We ran hybrid DFT (HSE06) on In-site As in indium monoantimonide and found that its nearest-neighbor As-Sb distance (charge state +2) is 2.74 Å and its arsenic displacement from the lattice site in the +2 charge state is 0.00 Å.